compound	symmetry	method	remark	net moment [μB per atom]
KAuBr₄	P2₁/c, #14	DFT (r2SCAN)	-	0.00
Cs₆NaSbTe	P-6, #174	DFT-PBE	-	0.00
Mg2Al2SbSe5	R-3m	r²SCAN+rVV10	-	0.00
Co₂InTeSe₂	I-4m2, #119	DFT (r2SCAN)	-	0.00
YHfTaO₆	C2/c, #15	DFT (r2SCAN)	-	0.00
SrLa₃Co₂O₈	Cm, #8	r²SCAN+U	the magnetic order is undecided	0.21
silver monoiodide	P4₂/ncm, #138	r²SCAN+D4	-	0.00
Ac₂CoCrO₆	R-3, #148	r²SCAN+U	-	0.30
ScBe₅C₃F	R3m, #160	DFT-PBEsol	-	0.00
Fe₂NI	Pna2₁, #33	r²SCAN+rVV10	-	0.00
perovskite TbVO₃	Pnma, #62	hybrid DFT (HSE06)	4f moments left out	0.00
MgCoFe₄O₈	C2/m, #12	r²SCAN+U	-	0.21
Zr₃Mo₂Ge₃B	P6₃/mcm, #193	DFT (r2SCAN)	-	0.00
Al₃O₃(BO₃)	P-3, #147	r²SCAN+rVV10	-	0.00
calcium wolframate	F-43m, #216	hybrid DFT (HSE06)	-	0.00
Ca₂CrNbO₆	P2₁/c, #14	DFT (r2SCAN)	-	0.00
OsGa₃	P4₂/mnm, #136	DFT-PBE	-	0.00
chalcopyrite silver thioaluminate	-	hybrid DFT (HSE06)	-	0.00
silver indium ditelluride	I4₁/amd, #141	DFT (r2SCAN)	-	0.00
GdPtAu	Pnma, #62	DFT (r2SCAN)	the magnetic order is undecided	2.40
BaRhSn	P4/nmm	DFT (r2SCAN)	-	0.00
EuFe₂Os₂B₄	P-4, #81	DFT-PBE	-	0.54
CdAl3P3Se	P3m1	r²SCAN+rVV10	-	0.00
BaAg₂O₂	I4₁/amd, #141	DFT (r2SCAN)	-	0.00
Ag₂CdFe₂S₅	Cmc2₁, #36	DFT (r2SCAN)	-	0.00
La₂PdPtGe₅As	P4mm, #99	DFT (r2SCAN)	-	0.00
Rb₃LuAs₂O₆	P-3m1, #164	hybrid DFT (HSE06)	-	0.00
AgCo2Cl6	P21/m	r²SCAN+U	-	0.00
Gd₃(BO₃)S₃	P-1, #2	DFT (r2SCAN)	the magnetic order is undecided	0.00
Sr₂TeBr₂	P-3m1, #164	DFT (r2SCAN)	-	0.00
BaLaCrTcO₆	F-43m, #216	DFT (r2SCAN)	-	0.00
BeBCN₃	P2₁/m, #11	DFT (r2SCAN)	-	0.00